Simulation summary

| formula | case | functional | remark | ⁶⁷Zn C_Q [MHz] |
|---|---|---|---|---|
| amorphous In-Ga-Zn oxide (In:Ga:Zn = 1:3:6) | Zn atom (bonded to 4 O; 2.86 Å from the defect) at an O vacancy holding one H (charge +1; as H on metal; the missing O was bonded to 4 Zn; nearest metals Zn at 2.0 Å, Zn at 2.0 Å, Zn at 2.9 Å, Zn at 2.9 Å and Zn at 3.3 Å) | LAK on r2SCAN geometries | such values missed their lab check; a learned potential made the glass | 28.5 |